DFT results

Cu7Ni (Fm-3m) by DFT-r2SCAN → modulus of rigidity 63 GPa, E 168 GPa
Mo8ReS15 (Cm) by r2SCAN+rVV10 → density 5.64 g/cm³, decomposition energy ΔEd (compound minus competing phases) 179 meV per atom, cohesive energy (E_coh) 5.01 eV per atom
Mn4O7 (R-3) by r2SCAN+U → formation energy from the elements -1.89 eV per atom
Ge16Hf7O48Si (P2) by DFT-r2SCAN → formation energy from the elements -2.36 eV per atom